## tetragonal Ag8In [I4/mmm, #139], (001) slab, t_film = 4.1 Å
DFT-r2SCAN results
remark: doubtful: the k-mesh, or the interpolation on it, may be too coarse
WF: 4.30 eV